Calculated properties

With DD-RSH-CAM, we obtain for Li on Ca's site in Ca3AlN3 (P21/c) (site 4e at 0.35 0.72 0.8) (remark: further charges may be stable) a (1+/0) thermodynamic transition level above the valence band edge of 0.39 eV, a (1+/0) thermodynamic transition level below the conduction band edge of 3.64 eV, a (0/1-) thermodynamic transition level above the valence band edge of 0.97 eV and a (0/1-) thermodynamic transition level below the conduction band edge of 3.07 eV.
With r²SCAN with HSE06 band edges, we obtain for a substitutional carbon impurity at the oxygen site in rhombohedral Sc6TeO12 (R-3) (site 18f at 0.03 0.19 0.88) an unpaired-electron count n_unp at a net charge of -2 of 0.00.